Computed values

Formula, Space group, System, Theory, E_vac − E_VBM [eV]
Bi2CdBa2(100) surface, Cmc21, 7.5 Å thick layer, PBEsol, 3.5
CdZn2S2Se, R3m, "(11-20) surface, 5.9 Å film", LDA, 6.2
Na3Sr2CaSb2Bi(010) surface, Amm2, 7.0 Å thick layer, vdW-DF2, 3.3
CdK2GeO4(100) surface, I-4, 14.7 Å thick layer, HISS, 7.3
LaSF(11-20) surface, P-6m2, 12.3 Å thick layer, vdW-DF-cx, 5.3
SnGe, P63/mmc, "(10-10) surface, 11.2 Å film, hydrogen-capped", HSE06, 4.7
YAgS2, P-421m, "(001) surface, 8.2 Å film", r2SCAN, 5.7
PbS2(010) surface, Pnnm, 10.5 Å thick layer, HISS, 4.8
InBa2O3Br(100) surface, P4/nmm, 10.6 Å thick layer, r²SCAN+D3(BJ)+SOC, 4.9
GaCd2CuS4(010) surface, Cm, 7.8 Å thick layer, HSE06, 5.9
RhSbO4(010) surface, P21/c, 4.6 Å thick layer, PBEsol, 7.0
ZnBeTe2(010) surface, Pna21, 12.4 Å thick layer, PBEsol+U, 5.4